Computed values

Formula; Symmetry; System; Functional; Remark; Result
cubic Y2O3; Ia-3; C on Y's site, on the 24d site with 6 O neighbours at a mean 2.28 Å; HSE06 hybrid DFT; "the host's gap may be too narrow; this method missed its lab check"; "(+1/-1) CTL above the VBM 3.72 eV; (+1/-1) CTL below the CBM 1.93 eV"
a-In2O3; -; "In atom (bonded to 5 O; 2.91 Å from the defect) at interstitial H (charge -1; as a hydroxyl; nearest metals In at 2.6 Å, In at 2.7 Å, In at 2.8 Å, In at 2.9 Å and In at 2.9 Å)"; r2SCAN meta-GGA; "such values missed their lab check, which had only other elements; a learned potential made the glass; it may ionize in a larger cell; metals trap two of the electrons, and in HSE06 such forms are almost never as stable as charge +1; includes a lasting rearrangement of the glass"; "¹¹⁵In NMR quadrupolar coupling parameter C_Q 157 MHz; asymmetry parameter of the nuclear quadrupole interaction 0.85"
interstitial O2 molecule in a-GaZnO with Ga:Zn = 1:5; -; for EF at the CB minimum and a reservoir of O2 gas, at the edge of a void where it settles at charge 0 as triplet O2, one O having zero metal coordination and its partner attached to Zn at 2.46 Å; HSE06 (relaxed in HSE06); "a learned potential made the glass; not checked against measurements, and a related check on crystals missed; without dispersion; one site in one model"; formation energy at charge 0 0.72 eV
isolated neutral Se–Nb diatomic system; -; lowest-energy state found, with respect to the isolated atoms; scalar-relativistic LDA; not checked against measurements; "interatomic potential energy U(r) at r = 0.3 Å 8781.7 eV; interatomic potential energy U(r) at r = 0.35 Å 5886.2 eV; interatomic potential energy U(r) at r = 0.4 Å 4079.2 eV; interatomic potential energy U(r) at r = 0.45 Å 2949.1 eV; interatomic potential energy U(r) at r = 0.5 Å 2163.3 eV; interatomic potential energy U(r) at r = 0.6 Å 1143.4 eV"
Al atom dissolved interstitially in amorphous La2O3; -; EF at midgap; r2SCAN meta-GGA; "not checked against measurements; a learned potential made the glass"; thermodynamically stable charge state 3 e
step SiH4* + Br* → SiH3* + HBr* on Mo3Si(110) with Si termination; -; -; harmonic transition-state theory on r2SCAN+rVV10//rev-vdW-DF2; the same calculation in rev-vdW-DF2 missed its lab check on barriers; "log10 of the forward rate constant in site⁻¹ s⁻¹ at 200 °C and unit coverages -2.7; log10 of the forward rate constant in site⁻¹ s⁻¹ at 300 °C and unit coverages 0.0; log10 of the forward rate constant in site⁻¹ s⁻¹ at 400 °C and unit coverages 2.0; log10(k_rev/s⁻¹) at 300 °C, per site at unit coverages 8.3"
SnO2 (tetragonal, P42/mnm) with 3.12% Ge occupancy of the Sn site (8.6×10²⁰ cm⁻³); -; neutral dopants in a periodic supercell, undoped r2SCAN lattice parameters, without SOC; HSE06 on r2SCAN geometries; not checked against measurements; electron–dopant scattering potential (rms matrix element × cell volume) for states 0.66 Å⁻¹ apart and 1.28 eV from the band edge 15 eV Å³
α-quartz SiO2(0001) with 9.7 F per nm²; -; "etch step (*O)SiF3 + HF(g) + HF(g) → *OH + HF(g) + SiF4(g) (HF breaking the last Si-O back bond, with a second HF as the proton's relay; once the site has reacted with 1 HF), 1.44 nm² cell"; HSE06-D3(BJ)//r2SCAN+rVV10 with a CCSD(T) cluster correction; not checked against measurements; "energy of reaction for infinitely separated reactants and products -0.09 eV; E(adsorbed products) − E(separated reactants) -0.83 eV; ΔE_des for removal of both gas-phase products 0.73 eV"
interstitial Ba in a-SiN:H with 20 at.% H; -; defect charge 0, energetically preferred site of each cell, arithmetic mean over cells; r2SCAN meta-GGA; the glass is a bond-switching model; "net atomic charge of Ba from Bader analysis 1.56 e; total magnetisation 0 μB"
the reaction CH2C(O)CCHCHC* → CHC(O)CCHCHC* + H* on Rh(211); -; -; rev-vdW-DF2; this method missed its lab check; activation barrier relative to the adsorbed reactant 0.79 eV
diamond cubic Si; Fd-3m; vacancy of Si next to interstitial Cl, net spin 0 μB at charge +1 and 1 μB at charge 0; HSE06 hybrid DFT; may be a broken-symmetry spin state; "configuration-coordinate difference ΔQ between the q = +1 and q = 0 equilibrium geometries 2.91 amu^½ Å; largest atomic displacement between the +1 and 0 charge states 0.40 Å"
dissociative ionization of gaseous InClBr into InBr + Cl⁺ + 2 e⁻ by electron impact; -; -; ωB97M-V//ωB97X-D3(BJ); not checked against measurements; thermochemical threshold at 0 K 14.92 eV
F impurity at the Sigma 3 (112) symmetric tilt boundary about [1-10] in bcc Mo; -; areal solute density 1/0.73 nm⁻²; r2SCAN meta-GGA; this method missed its lab check; E_seg,min (from a bulk Mo substitutional site, negative if bound) -0.98 eV
Ir; #225; randomly placed Al atoms on Ir sites, 12.0 for every 100 atomic sites of the perfect crystal; r2SCAN on PBEsol geometries; -; density of states at the Fermi level 0.79 states/(eV atom)
gas-phase dissociation AsCl2(NEt2) → AsCl2 + NEt2; -; -; ωB97M-V//ωB97X-D3(BJ); not checked against measurements; bond dissociation energy (BDE) at 0 K 2.52 eV
the gas-phase dissociation Co(PF3)3⁻ → Co(PF3)2⁻ + PF3; -; -; ωB97M-V//ωB97X-D3(BJ); "not checked against measurements; the double hybrid and the other functionals disagree; a ground state's spin is unsure; spin-contaminated"; energy of dissociation at 0 K 2.50 eV
Ag; Fm-3m; Al on Ag's site at the intrinsic stacking fault on (111); r2SCAN (VASP); -; "Bader charge of Al at the site nearest the fault plane 1.0 e; distance from Al on the site closest to the fault plane to its nearest Ag neighbor 2.874 Å; off-center displacement of Al at the site closest to the fault plane 0.00 Å; Bader charge of Al far from the fault 1.0 e; smallest aluminum–silver separation well away from the fault 2.873 Å; Al off-site displacement (far from the fault plane) 0.00 Å"
InGaZnO4 quenched into the amorphous state at 270 K ps⁻¹; -; O atom (neighbours Ga at 1.95 Å (which has 5 O), Zn at 2.02 Å (5 O), Zn at 2.04 Å (4 O), In at 2.25 Å (5 O)), no defects, quench #5; r2SCAN meta-GGA; "not checked against measurements; a learned potential made the glass"; O 1s binding energy shift without final-state effects, relative to the O average in the defect-free film -0.05 eV
amorphous WO3 with an OH density of 4.1 nm⁻², as a model of native W oxide; -; "reaction [C4H12NSi]H* + Ru(EtCp)2 → [C4H12NSi]Ru(EtCp)* + EtCpH (Ru(EtCp)2 = bis(ethylcyclopentadienyl)ruthenium) at a full inhibitor layer of bis(dimethylamino)dimethylsilane (bound by SiMe2(NMe2)2 + 2 H* → SiC4H13N* + C2H7N; 2.0 per nm²), less one molecule per cell,, A = 1.46 nm² per cell"; r2SCAN+rVV10; one patch of a glass that a learned potential made; "reacting H–C bond distance at the saddle point 1.41 Å; reacting Ru–N bond distance at the saddle point 3.84 Å; reacting N–H bond distance at the saddle point 1.36 Å; shortest of 5 reacting Ru–C distances in the TS geometry 2.24 Å; reacting Ru-C distance at the transition state, longest of 5 3.61 Å"
O at the Σ7 (321)[-111] symmetric tilt grain boundary in bcc W; -; interstitial, 5.32 solute atoms per nm²; r2SCAN + Landauer transport; "this method missed its lab check on pure metals' clean boundaries; the solute changed the boundary's structure; may not be converged"; "added area-specific resistance vs. the undoped boundary 0.67 fΩ m²; RA 1.84 fΩ m²; average reflection probability R 60.5 %; Landauer conductance divided by cross-sectional area 0.3286 ×10¹⁵ S/m²"
gaseous W(CO)2(NH3)⁻; -; doublet, anion of: amminedicarbonyltungsten; ωB97X-D3(BJ); -; "centre-to-ligand W–C distance 1.875 Å; W–N separation 2.237 Å; C–W–C angle 84 degrees; C-W-N bond angle 94 degrees"
complexation reaction [MoO2F(OH)(H2O)2] + HF ⇌ [MoO2F2(H2O)2] + H2O in aqueous medium; -; -; DLPNO-CCSD(T)/CBS//B3LYP-D4 plus ωB97M-V/SMD solvation with no outer waters; not checked against measurements, and ωB97M-V/SMD's mean absolute error on binding constants is 8.1 log units; log Keq at 25 °C 5.5
H_i near the pseudomorphic Si0.5Ge0.5/Si(001) interface; -; 1.4 Å into the Si0.5Ge0.5 from interface 1, bonded to 1 Ge + 1 Si at charge +1, bonded to 1 Si at charge -1, Fermi level at the VBM of Si0.5Ge0.5, against H2 molecules; r2SCAN meta-GGA; "one site in one model; its depth differs with its charge; not checked against measurements"; formation energy of the defect with charge q = +1 1.53 eV
anatase TiO2; #141; Fe incorporated on the Ti sublattice (FeTi); r2SCAN with HSE06 band edges; "not converged with the cell's size; less sure for a partly filled d or f shell; a charge may not be stable; the host's gap is unsure; this method missed its lab check"; "(-1/-2) CTL above the VBM 3.38 eV; (-1/-2) CTL below the CBM 0.25 eV"
Se-site P in free-standing 1T-PtSe2 single layer; -; -; rev-vdW-DF2; -; favoured charge state q for EF in the middle of the gap 0.00 e
single Pb adatom on a MoS2 monolayer; -; -; HSE06//r2SCAN+rVV10; the same calculation in r2SCAN+rVV10 missed its lab check on barriers; lowest hopping diffusion barrier 0.148 eV
amorphous Si2N2O (1.7 NH2/nm², 3.4 OH/nm², 3.4 NH/nm²); -; reaction O-H* + HfCl4 → O-HfCl3* + HCl, 1.18 nm² surface unit cell, gas-phase pressure of 10 Pa; transition-state theory on ωB97M-V//r2SCAN+rVV10; "r2SCAN+rVV10 missed its lab check on sticking probabilities; its edge-sharing tetrahedra may be unusually reactive; one patch of a glass that a learned potential made; the saddle may be that of another motion; the slab has a lower form"; base-10 logarithm of the reactive sticking coefficient, 250 °C 0.0
hydroxylated monoclinic ZrO2(-111) surface (4.5 bridging OH/nm²); -; "C atom (in C6H6N; bonded to H and 2 C, and to Zr of the surface) of the adsorbed product of the step OH* + aniline → NHPh* + H2O, adsorbed at an areal density of 0.75/nm²"; r2SCAN+rVV10; the product may have lower forms; "bond length d(C-H) 1.08 Å; minimum C–C bond length 1.39 Å; longest C–C bond length 1.41 Å; d(C–Zr_surf) 2.82 Å; height above the topmost non-hydrogen atom of the adsorbate-free surface 1.0 Å"
cyclo[CH(SiCl3)CHCHCHCH] adsorbed on Si-terminated NbSi2(10-12); -; -; rev-vdW-DF2; -; "change in zero-point energy upon adsorption 0.02 eV; sum of net atomic Bader charges over the adsorbate -1.27 e; adsorption-induced work function shift Δφ for a surface area of 1.53 nm² per adsorbate -0.16 eV; top harmonic vibrational frequency of the adsorbed species 3112 1/cm"
amorphous SiO2 on β-Ga2O3(-201); -; model's only O atom bonded to two Si and one Ga in the amorphous SiO2 in a stack; PBEsol on HSE06 geometries; "atoms' shifts narrowly missed their lab check; one small model of the interface; includes this model's interface dipole"; initial-state O 1s binding-energy shift (relative to the mean line inside the β-Ga2O3) 0.87 eV
4H-SiC; -; carbon divacancy (VC–VC), 4H polytype, charge -1, spin 1/2, on the quasi-cubic site of C and the quasi-cubic site of C, about C1 symmetry, nucleus: C with 4 Si at 1.88 Å, 1.88 Å from the atom with the most spin; DD-PBE0 on HSE06 geometries; -; "carbon-13 contact hyperfine coupling 17.8 MHz; dipolar ¹³C hyperfine coupling constant T (A∥ = a_iso + 2T) 3.02 MHz; Voronoi spin population of the atom 0.033 electrons"
reaction CH3* + O* → CH2* + OH* on the Ni(111) surface; -; -; rev-vdW-DF2; this method missed its lab check; transition-state energy relative to the separately adsorbed reactants 1.29 eV